Simulation summary

According to rVV10, a neutral Ag vacancy in AgBiSBr2 in Cmcm (30-atom cell) has a theoretical largest eigenvalue gap in the neighborhood of the Fermi level of 0.526 eV and a theoretical electronic gap between occupied and empty levels of 0.000 eV.

According to WC, CuHfP2 in P4/nmm has an elastic stiffness c33 of 226.8 GPa, an elastic stiffness c44 of 66.98 GPa, a Hill-averaged Poisson ratio of 0.299, a longitudinal sound velocity v_l (polycrystalline) of 5.342 km s⁻¹, a polycrystalline transverse sound velocity of 2.860 km s⁻¹ and a Debye temperature Θ_D from the average sound velocity of 389.5 K.

At the DFT-PBEsol level, substitutional Cs on the Ba site in Ba2Pd4CuSn3 in P-4m2 (site fraction 1/8) shows an average DOS within approximately ±0.4 eV of the Fermi level of 0.569 states/eV per atom.

At the MACE-MPA-0+D3(BJ) (machine-learned potential) level, Rb2TlFeO4 in I-4 (remark: not the ground state) shows an elastic stiffness c44 of 18.34 GPa, a highest Γ-point phonon frequency of the simulation cell of 631.2 cm^-1, a Hill-averaged Poisson ratio of 0.367, a longitudinal sound velocity v_l (polycrystalline) of 3.276 km s⁻¹, a polycrystalline transverse sound velocity of 1.503 km s⁻¹ and a Debye temperature Θ_D from the average sound velocity of 189.4 K.

At the r2SCAN+SOC level, a (100) slab of SrAuZn2Sn in I4mm (4.4 Å thin film) shows an electron work function of 3.25 eV.

According to r2SCAN+SOC, a neutral Ca vacancy (12-fold site) in Ca3Pt2Ga9 in C2/m (28-atom cell) has an average DOS within approximately ±0.4 eV of the Fermi level of 0.304 states/eV per atom.

According to DFT-r2SCAN, substitutional Ta on the Ti site in Ti2NbMn3 in P4/mmm (site fraction 1/8) (remark: doubtful) has an average DOS within approximately ±0.4 eV of the Fermi level of 0.660 states/eV per atom, a spin polarization P close to the Fermi level of -44.75 %, a net μ_spin per cell of 7.012 μB and a highest spin moment of any atom of 2.737 μB.

At the BEEF-vdW level, substitutional O on the N site (site 1 of 2) in Hf8C3As2N3 in P-3m1 (11.1% O doping) shows an average DOS within approximately ±0.4 eV of the Fermi level of 0.234 states/eV per atom.

According to DFT-PBEsol, a (110) film of Sr2PdAg (ca. 13 Å thick) (remark: doubtful) has an average DOS within approximately ±0.2 eV of the Fermi level of 0.529 states/eV per atom.

At the DFT-PBEsol level, Ca2ScCu9 in C2/m shows a bulk modulus B_0 of 99 GPa.

According to rev-vdW-DF2, a neutral Sn vacancy defect in Zr6Sn2O in P4/mnc (vs. pure elements, 36 atoms/cell) (remark: doubtful: it includes the strain energy of another functional's geometry) has an E_form of 3.68 eV.

According to DFT-r2SCAN, InGeO3 in P-31m has a theoretical direct band gap of 2.175 eV.

According to DFT-r2SCAN, Au substituting for Cu in Li2CuRhO4 in P2/m (1 in 4) has a unit-cell edge length a of 5.362 angstrom, a length of lattice vector b of 2.853 angstrom, a unit-cell edge length c of 5.801 angstrom, an avg. dopant–NN distance (4 neighbors) of 2.006 angstrom and an atomic volume change ΔΩ/Ω_0 of 3.631 %.

According to DFT-HSE06, a neutral vanadium vacancy defect in NiV2F12 in P-1 (45-atom supercell) (remark: doubtful) has a theoretical largest eigenvalue gap in the neighborhood of the Fermi level of 1.625 eV.

At the DFT-PBEsol level, a neutral N vacancy (next to 2 Al and 2 Ga) in Ga3AlN2As2 in Pm (32-atom cell, from the pure elements) shows an E_form of 0.60 eV.

At the DFT-PBEsol level, a (10-11) slab of Hf4C3 in R-3m (8.5 Å thin film) shows a surface energy per unit area of 3.48 J/m2.

According to DFT-PBEsol, a (11-20) slab of Sc4Au2AgGa in R-3m (7.1 Å thin film) has a surface energy per unit area of 1.27 J/m2.

At the DFT-PBEsol level, the (10-10) surface of KPbBi in P63mc (12.0 Å film) shows an electron work function of 3.38 eV.

According to r2SCAN+SOC, P substituting for S (site 3 of 3) in TaMo3S6Se2 in P-6m2 (1 in 18) has an average DOS within approximately ±0.4 eV of the Fermi level of 0.267 states/eV per atom.

At the DFT-r2SCAN level, AgMnSnSe4 in Imma shows an average DOS within approximately ±0.4 eV of the Fermi level of 0.307 states/eV per atom, a spin polarization P close to the Fermi level of 28.67 % and a highest spin moment of any atom of 3.595 μB.

At the DFT-PBEsol level, a neutral Ba vacancy defect (site 1 of 3) in Ba3LaTi4O12 in P4/mmm (40-atom supercell) shows an average DOS within approximately ±0.4 eV of the Fermi level of 0.000 states/eV per atom.

According to DFT-PBEsol, BaAu2InBi in I-4m2 has a bulk modulus B_0 of 63 GPa.

According to DFT-PBEsol, neutral antisite Ru on the Rh sublattice in Ru2Rh in P-3m1 (supercell size: 54 atoms, chemical potential limit: Rh-rich) has an E_form of -0.03 eV.

According to SCAN+rVV10, a (10-10) slab of Ru5Ir in P-62m (4.0 Å thin film) has an electron work function of 4.48 eV.